At the DFT-r2SCAN level, NaNi$_4$O$_4$F [P2/m] shows a maximum local magnetic moment of 1.59 μB, a saturation magnetization of 0.00 T and an energy gain of the FM state over the most stable alternative spin configuration of -123 meV per magnetic atom.
At the DFT-HSE06 level, FeTlO2 [R32] shows a maximum local magnetic moment of 3.71 μB, a saturation magnetization of 0.00 T and an energy gain of the FM state over the most stable alternative spin configuration of -308 meV per magnetic atom.
At the DFT-r2SCAN level, Ba$_2$Ni$_3$ [P$\bar{3}$m1] shows a maximum local magnetic moment of 0.35 μB, a saturation magnetization of 0.04 T, an absolute value of the spin polarization at E$_F$ of 42 % and an energy gain of the FM state over the most stable alternative spin configuration of 0.0 meV per magnetic atom.
In the lab, NiMnO3 (R-3) shows an ordered moment of 2.2 μB (for Mn, neutron diffraction). In the lab, NiMnO3 (ilmenite, R-3) shows a saturation magnetisation of 0.126 T (298 K). According to r2SCAN+U, NiMnO$_3$ [R3c] has a maximum local magnetic moment of 2.62 μB, a saturation magnetization of 0.25 T and an energy gain of the FM state over the most stable alternative spin configuration of -33.3 meV per magnetic atom.
According to r2SCAN+U, Fe$_2$VO$_5$ [P4$_1$22] has a maximum local magnetic moment of 3.96 μB, a saturation magnetization of 0.00 T and an energy gain of the FM state over the most stable alternative spin configuration of -70 meV per magnetic atom.
Experiment gives CuSO4 (CuSO4 type, Pnma) an ordered moment of 0.8 μB (for Cu, neutron diffraction). According to DFT-r2SCAN, CuSO$_4$ (copper sulfate) [P$\bar{1}$] has a maximum local magnetic moment of 0.71 μB, a saturation magnetization of 0.00 T and an energy gain of the FM state over the most stable alternative spin configuration of -8 meV per magnetic atom.
At the r2SCAN+U level, Fe$_3$OsO$_8$ [Cmmm] shows a maximum local magnetic moment of 3.88 μB, a saturation magnetization of 0.00 T and an energy gain of the FM state over the most stable alternative spin configuration of -109.1 meV per magnetic atom.
According to r2SCAN+U, Co(SO$_4$)F [C2/c] has a maximum local magnetic moment of 3.07 μB, a saturation magnetization of 0.00 T and an energy gain of the FM state over the most stable alternative spin configuration of -60 meV per magnetic atom.
According to DFT-r2SCAN, U$_2$Ru$_3$Pt$_3$ [R$\bar{3}$m] has a maximum local magnetic moment of 1.03 μB, a saturation magnetization of 0.08 T, an absolute value of the spin polarization at E$_F$ of 50 % and an energy gain of the FM state over the most stable alternative spin configuration of 11.4 meV per magnetic atom.
At the DFT-r2SCAN level, Gd$_4$Ag$_{15}$ZnIn$_4$ [R3m] (remark: the magnetic order is undecided) shows a maximum local magnetic moment of 7.13 μB, a saturation magnetization of 0.70 T, an absolute value of the spin polarization at E$_F$ of 84 % and an energy gain of the FM state over the most stable alternative spin configuration of 2 meV per magnetic atom.
At the PBE+U level, FeNbBr$_6$ [C2] (remark: the magnetic order is undecided) shows a maximum local magnetic moment of 3.54 μB, a saturation magnetization of 0.12 T and an energy gain of the FM state over the most stable alternative spin configuration of -6 meV per magnetic atom.
At the DFT-r2SCAN level, GdPtSi [I4$_1$md] shows a maximum local magnetic moment of 7.09 μB, a saturation magnetization of 0.00 T, an absolute value of the spin polarization at E$_F$ of 0.0 % and an energy gain of the FM state over the most stable alternative spin configuration of -1 meV per magnetic atom.
According to DFT-r2SCAN, LuCo4B4 [P42/n] (remark: the magnetic order is undecided) has a maximum local magnetic moment of 0.27 μB, a saturation magnetization of 0.00 T, an absolute value of the spin polarization at E$_F$ of 0.0 % and an energy gain of the FM state over the most stable alternative spin configuration of -1.2 meV per magnetic atom.
At the DFT-r2SCAN level, SrCrHO2 [Ama2] shows a maximum local magnetic moment of 2.04 μB, a saturation magnetization of 0.00 T and an energy gain of the FM state over the most stable alternative spin configuration of -232 meV per magnetic atom.
According to DFT-r2SCAN, CoBeB [P$\bar{6}$2m] has a maximum local magnetic moment of 0.87 μB, a saturation magnetization of 0.00 T, an absolute value of the spin polarization at E$_F$ of 0.0 % and an energy gain of the FM state over the most stable alternative spin configuration of -8 meV per magnetic atom.
According to DFT-r2SCAN, Li$_2$CuF$_4$ [C2/c] has a maximum local magnetic moment of 0.77 μB, a saturation magnetization of 0.00 T and an energy gain of the FM state over the most stable alternative spin configuration of -1 meV per magnetic atom.